DFT results

A neutral Rh-on-Ru antisite in RuRhTe4 (P21/c) (24-atom cell) was studied in DFT-r2SCAN, where its DOS within ~0.4 eV of E$_{F}$ equals 0.552 states/eV per atom.

Within r²SCAN-L, CN$_{4}$Ti$_{8}$ (R$\bar{3}$m) is found to have a DOS within ~0.4 eV of E$_{F}$ of 0.557 states/eV per atom.